Simulation summary

1. lanthanum nickel antimonide LaNiSb2 (No. 129): r2SCAN meta-GGA volume per atom 24.6 Å3/atom